crystal  system  theory  remark  log10 k for the surface reaction of the adsorbed reactant (k in s⁻¹, 300 °C)  log10 k for the surface reaction of the adsorbed reactant (k in s⁻¹, 400 °C)
α-cristobalite SiO2(101) at a hydroxyl coverage of 4.9 nm⁻² (one OH per silanol Si)  reaction O-SiH2(NHtBu)* + N2O → O-SiH(NHtBu)(OH)* + N2 (oxidant's insertion; following O-H* + SiH2(NHtBu)2 → O-SiH2(NHtBu)* + tBuNH2; the grafted Si is bonded to one O of the surface), cell area 1.63 nm²  transition-state theory on HSE06-D3(BJ)//r2SCAN+rVV10 with a CCSD(T) cluster correction  not checked against measurements; a lower path may exist  -5.1  -2.4